With r2SCAN meta-GGA, we obtain for trigonal F₆IrRb₂ (space group P-3m1, No. 164) a maximum site-projected spin moment of 0.533 Bohr magnetons.